First-principles data

rhombohedral Cd5S3SeTe (R3m, #160); PET-OMat-S (machine-learned potential); bulk elastic modulus 46 GPa
rhombohedral Ti2AlC (R-3m, #166); PBEsol+DMFT; largest paramagnetic-state d-shell local moment at long times 0.039 μB; maximum instantaneous local moment of a d shell 1.552 μB; quasi-particle mass in units of the bare band mass 1.100
cubic CuGaGe (F-43m, #216); DFT-r2SCAN; formation enthalpy 0.03 eV/atom
trigonal InSi2HS (P3m1, #156); r2SCAN+rVV10; mean atomic volume 20.8 Å3/atom
tetragonal W8AlB3 (P422, #89); PET-OMat-S (machine-learned potential) (remark: doubtful: the cell and its end members may not have kept one structure); excess enthalpy over a mechanical mixture of I4/mcm W2B and I4/mcm W2Al 28.03 meV per atom
trigonal W2MoGeC4 (P3m1, #156), +1% (11-20) biaxial strain; DFT-HSE06; mean atomic volume 12.5 Å3/atom
trigonal BaSr2ZrAl2O9 (P-3m1, #164), +1% (0001) biaxial strain; DFT-HSE06; calculated bandgap 0.00 eV
tetragonal Ti3RuAl2 (P4/mmm, #123); DFT-HSE06; mean atomic volume 15.2 Å3/atom